Calculated properties

With r²SCAN, we obtain for K3Na2ZnF9 [No. 164] a total magnetic moment per atom of 0.13 μB per atom.

With r2SCAN+U, we obtain for BaLaMn2O5 [No. 123] a total magnetic moment per atom of 0.00 μB per atom.

With r²SCAN, we obtain for AgTiO3 [No. 2] a total magnetic moment per atom of 0.00 μB per atom.

With r2SCAN+U, we obtain for CsAgPuCl5 [No. 15] a total magnetic moment per atom of 0.62 μB per atom.